Compound & Symmetry & Case & Functional & Remark & Result \\
\hline
a-InGaZnO4 obtained at a quenching rate of 270 K ps⁻¹ & - & O atom (bonded to 2 In and 2 Zn; 1.71 Å from the defect) at an O vacancy (charge +2; the missing O was bonded to 3 In and 1 Zn; nearest metals In at 1.8 Å, Zn at 2.2 Å, In at 2.4 Å, In at 2.6 Å and Zn at 3.3 Å) & DFT-r2SCAN & not checked against measurements; a learned potential made the glass; includes a lasting rearrangement of the glass; without the cell's charged background, about 0.2 eV higher per unit of positive charge; with the core hole its sign may differ & O 1s binding energy shift in the initial-state approximation, relative to the O mean in the pristine film 0.48 eV; initial-state chemical shift of the O 1s XPS binding energy from the same atom's defect-free value 0.36 eV \\
the gas-phase dissociative ionization e⁻ + SiMe2(vinyl) → SiMe2⁺ + C2H3 + 2 e⁻ & - & - & CCSD(T)//ωB97X-D3(BJ) & not checked against measurements & thermochemical reaction threshold ΔE(0 K) 10.93 eV \\
MoCl3(ads) → MoCl2(ads) + Cl(ads) on Si-terminated Mo3Si(110) & - & - & r2SCAN+rVV10//rev-vdW-DF2 & this method puts whole depositions too far uphill & reaction energy with each species adsorbed separately -0.02 eV \\
bixbyite indium(III) oxide & - & V_In–F_O complex, charge -1, spin 1/2, on the In site with 6 O at a mean 2.19 Å, about C1 symmetry & DD-PBE0 on HSE06 geometries & this charge is never the stable one & summed spin population Σρ(F) 0.00 electrons; summed spin population Σρ(In) -0.02 electrons; summed spin population Σρ(O) 1.02 electrons \\
wurtzite AlN co-doped with Ca (16.7% of cation sites) and Ti (16.7% of cation sites) & - & (0001) film at -2% biaxial strain, one quasi-random Al32Ca8Ti8N48 cell, single domain & DFT (LDA) & the same calculation in r2SCAN+rVV10 missed its lab check & clamped-film piezoelectric coefficient d33,f along the film normal 4.84 pm/V \\
zincblende aluminum arsenide & F-43m & Fe_i, neutral, 2 unpaired electrons & HSE06 (partly with r2SCAN force constants) + T-matrix and Boltzmann transport & the same calculation in r2SCAN missed its lab check; leaves out scattering by the defect's spin or reorientation & defect density threshold for 10% suppression of κ_ph at T = 300 K 8.3e+18 cm^-3; defect density threshold for 50% suppression of κ_ph at T = 300 K 1.1e+20 cm^-3 \\
gaseous HfMeCl2⁺ & - & singlet, cation of: dichloro(methyl)hafnium & ωB97X-D3(BJ) & - & distance between Hf and C 2.129 Å; Hf(center)–Cl(ligand) distance 2.258 Å; smallest angle subtended at hafnium by its carbon and chlorine neighbours 104 deg; ∠(C–Hf–Cl)_max 105 deg; Cl–Hf–Cl valence angle 111 deg \\
Si–Si bond-breaking reaction between OH⁻ and SiH(GeH3)2-SiH3, a cluster model for SiGe, in water & - & 3 further explicit waters, etchant at 1 mol/L, associative path & r2SCAN-D4/SMD//B3LYP-D4 & this method missed its lab check & activation free energy at 25 °C (largest rise from the reactants or any earlier minimum) 67.6 kJ mol⁻¹; lg(k/s⁻¹) per bond from Eyring theory at 25 °C and c(etchant) = 1 mol/L 1.0 \\
F atom loss from gas-phase CF3OCF=CF2 to form CF3OCFCF & - & parent molecule: perfluoro(methyl vinyl ether) & B2GP-PLYP-D3(BJ)//ωB97X-D3(BJ) & not checked against measurements & bond strength (BDE, 0 K) 5.41 eV \\
Rh & Fm-3m & step along [010] on the (100) surface, unreconstructed, one layer high, from the vicinal (301) surface with terraces 5.7 Å wide & DFT-PBEsol & such dipoles came out smaller than the few measured ones & dipole moment per step-edge period μ_step (positive for a work function decrease) 0.235 D \\
SiN(CH3)2 adsorbed on Si-terminated TiSi(210) (axes b < c < a) & - & - & rev-vdW-DF2 & - & net atoms-in-molecules (AIM) charge of the adsorbate -0.33 e; ΔΦ_ads at an area of 0.97 nm² per adsorbate -0.55 eV; top harmonic vibrational frequency of the adsorbed species 3026 1/cm \\
BH3 on Ir(111) bearing a (2×2) quarter layer of O at fcc sites & - & coverage 0.98 per nm², intact & rev-vdW-DF2 & at best metastable, as a reacted form is lower in r2SCAN+rVV10 & d_min(B_ads-Ir_surf) 2.08 Å \\
butanal adsorbed on Si(100)-(2×1), with one Cl on each dimer atom & - & coverage 0.85 per nm², intact & r2SCAN+rVV10 & at best metastable, as a reacted form is lower in r2SCAN+rVV10 & closest nonbonded contact between adsorbate O and surface Cl 3.12 Å \\
In-Ga-Zn oxide (amorphous, 1:3:2 metal atomic ratio) & - & O atom (bonded to 2 Ga and 1 Zn; 3.17 Å from the defect) at an O vacancy holding one H (charge +1; as H on metal; the missing O was bonded to 2 Ga and 1 Zn; nearest metals Ga at 1.9 Å, Zn at 1.9 Å, Ga at 2.4 Å, Ga at 3.7 Å and Zn at 3.9 Å) & DFT-r2SCAN & not checked against measurements; a learned potential made the glass; without the cell's charged background, about 0.2 eV higher per unit of positive charge; with the core hole its sign may differ & O 1s binding energy shift in the initial-state approximation, relative to the O mean in the pristine film 0.74 eV; initial-state chemical shift of the O 1s XPS binding energy from the same atom's defect-free value 0.67 eV \\
a rearranged form of amorphous HfO2 with F, after replacing 2.5 O per nm² by 2 F each & - & 1.20 nm² cell & HSE06//r2SCAN+rVV10 & a rebuilt layer, which a real surface needn't reach; one patch of a glass that a learned potential made; the slab may be too thin & E_v of the slab's upper half relative to E_vac -9.69 eV; conduction band edge of the slab's upper half on the absolute (vacuum) scale -3.27 eV \\
N_O in amorphous In-Ga-Zn-O (In:Ga:Zn = 1:2:1) & - & at an O site originally bonded to Ga at 1.85 Å, Zn at 1.94 Å, In at 2.27 Å & DD-PBE0 & a learned potential made the glass; not checked against measurements, and a related check on crystals missed; a single hole may be bound too weakly; one site in one model & correlation energy U including structural relaxation 1.06 eV \\
amorphous Al2O3 with 7.2 F per nm² & - & ligand transfer F* + TiCl4 → Cl* + TiFCl3, which hands Cl to a top Al atom (originally bonded to 2 O and 2 F), 1.11 nm² cell & RPBE//r2SCAN+rVV10 & r2SCAN+rVV10 missed its lab check on barriers; a higher saddle may lie on the way; a lower path may exist; much of the barrier may be the way back from a partly reacted state; one patch of a glass that a learned potential made; the surface is metastable, as it has a lower form; this method's largest rise lies between other states & intrinsic barrier from the adsorbed state 0.17 eV; ΔE_TS (relative to the separated reactants) 0.65 eV; E_TS − E_products(ads) 0.46 eV; highest overall barrier between any state and a later state, with the desorption step counted 0.72 eV \\
Mo & Im-3m & free-standing 1.27 nm diameter [110] nanowire, 36 atoms per repeat, 300 K, current along the wire & PBEsol + non-self-consistent spin-orbit coupling on rescaled r2SCAN geometries & not checked against measurements; the k-mesh may miscount a channel & ballistic conductance at -0.2 eV relative to the Fermi level 7.06 G₀; ballistic conductance at -0.1 eV relative to the Fermi level 8.96 G₀; ballistic conductance at +0.1 eV relative to the Fermi level 12.1 G₀; ballistic conductance at +0.2 eV relative to the Fermi level 8.24 G₀ \\
Al(Me-amd) adsorbed on Al/Ni-terminated NiAl(110) & - & Me-amd: N,N'-dimethylacetamidinate & rev-vdW-DF2 & - & d_min(Al–Ni), adsorbate Al to surface Ni 2.39 Å; d_min(Al_ads-Al_surf) 2.85 Å; length of the longest Al-N bond within the adsorbed species 1.94 Å; length of the longest C-N bond within the adsorbed species 1.45 Å; Al–C bond length in the adsorbate 2.36 Å; adsorbate C–C bond length 1.49 Å \\
1L-NbOBr2 in the NbOI2-type phase & - & at +4% strain along the halogen-bridged axis with the other axis held, in a form with no polar shift, on the polar form's lattice & DFT-r2SCAN & not checked against measurements & energy relative to the polar phase 43.39 meV per 8-atom cell \\
P42/nmc tetragonal Hf0.5Zr0.5O2:(Ta,N), Ta on 3.12% of cation sites, N on 1.56% of anion sites & - & stress-free, one quasi-random Zr16Hf15TaO63N cell & HSE06 on r2SCAN+rVV10 geometries & not checked against measurements & energy of the highest filled state with respect to the polar Pca2_1 phase's, with the anions as the alignment reference -0.07 eV; conduction band minimum relative to that of the polar Pca21 phase (aligned at the anions) 0.20 eV \\
aqueous oxidation of the Si-Si bond of SiH2(OH)-Si(GeH3)3 (a cluster model of SiGe) by peracetic acid & - & 3 further explicit waters, etchant at 1 mol/L, an alternative to the lowest path found, multistep oxidation & ωB97M-V/C-PCM//B3LYP-D4 & this method missed its lab check & activation free energy at 25 °C (largest rise from the reactants or any earlier minimum) 96.2 kJ mol⁻¹ \\
gas-phase reaction BH2Br → BBr + H2 & - & - & ωB97M-V//PBE0-D3(BJ) & not checked against measurements & heat of reaction, ΔH, at 298 K 275.2 kJ mol⁻¹ \\
In-Ga-Zn oxide (amorphous, 3:1:2 metal atomic ratio) & - & O atom (neighbours Zn at 1.87 Å (which has 3 O), Ga at 1.87 Å (5 O), In at 2.08 Å (5 O); 2.66 Å from the defect) at an O vacancy holding one H (charge +1; as H on metal; the missing O was bonded to 3 In and 1 Zn; nearest metals Zn at 2.0 Å, In at 2.2 Å, In at 2.5 Å, In at 2.5 Å and In at 3.6 Å) & DFT-r2SCAN & such values missed their lab check; a learned potential made the glass & ¹⁷O C_Q 5.61 MHz; quadrupolar asymmetry parameter η_Q 0.61 \\
gaseous BOF⁺ & - & doublet, cation of: fluorooxoboron & ωB97X-D3(BJ) & - & distance between B and O 1.316 Å; distance between B and F 1.231 Å; angle F-B-O 180 deg \\
Si-terminated bare CoSi2(111) surface (outermost trilayer Si-Co-Si) & - & surface Si atom (bonded to 3 Co, and to N of the adsorbate; 0.1 Å above the adsorbate-free surface's top heavy atom) beside intact adsorbed SiH3(NEt2), coverage 0.91 per nm² & r2SCAN ΔSCF on r2SCAN+rVV10 geometries & its lab check passed, but had no case like this; at best metastable, as a reacted form is lower & Si 2p3/2 binding energy (referenced to the Fermi level, calibrated to one measured line) 99.33 eV; Si 2p3/2 relative binding energy (substrate line set to zero) -0.06 eV; Si 2p3/2 initial-state shift vs. the substrate line 0.10 eV; final-state contribution to the Si 2p3/2 core-level shift relative to the substrate peak -0.16 eV \\
adsorbed HF on clean GaP(110) & - & coverage 0.80 per nm², intact & r2SCAN+rVV10 & - & d_min(F_ads-Ga_surf) 2.25 Å; maximum change in F–H bond length upon adsorption 0.055 Å \\
wurtzite Al0.83Sc0.17N containing 12.5 at.% indium relative to total cations & - & stress-free, one quasi-random Al34Sc8In6N48 cell & DFT-HSE06 & the same calculation in r2SCAN+rVV10 missed its lab check & ε_∞,⊥ 4.68; electronic dielectric constant along [0001] 4.88 \\
sublimation Ti2(OiPr)4Cl4(s) → Ti2(OiPr)4Cl4(g) & - & molecular crystal, space group P21/c, 2 formula units per primitive cell & r2SCAN-D4//rev-vdW-DF2 & the same calculation in rev-vdW-DF2 missed its lab check on differences between like compounds & sublimation energy at 0 K without ZPE 120.9 kJ mol⁻¹; enthalpy of sublimation at 298 K 116.9 kJ mol⁻¹; D4 dispersion correction to the static sublimation energy 75.5 kJ mol⁻¹ \\
wurtzite AlN with In on 4.17% of the cation sites and Y on 4.17% of the cation sites & - & stress-free, one quasi-random Al44In2Y2N48 cell & DFT (LDA) & - & static relative permittivity ε_r normal to c at constant strain 8.58; ε_33^S (static) 10.21 \\
bare Ru(0001) & - & bis(ethylcyclopentadienyl)ruthenium adsorbed on a full inhibitor layer of methanethiol (bound by MeSH → CH3S* + ½ H2; 6.3 per nm²), less one molecule per cell,, 1.57 nm² cell & rev-vdW-DF2//r2SCAN+rVV10 & not checked against measurements & non-dissociative adsorption energy (negative if bound) -0.67 eV \\
antipolar orthorhombic (Pbca) ZrO2 with Gd on 12.5% of the cation sites and compensating vacancies on 3.12% of the O sites & - & stress-free, one quasi-random Zr28Gd4O62 cell & HSE06 on r2SCAN+rVV10 geometries & not checked against measurements; a more distorted form of the stress-free polar phase is lower; 4f levels left out & energy of the highest filled state with respect to the polar Pca2_1 phase's, with the anions as the alignment reference -0.06 eV; conduction band minimum relative to that of the polar Pca21 phase (aligned at the anions) 0.13 eV \\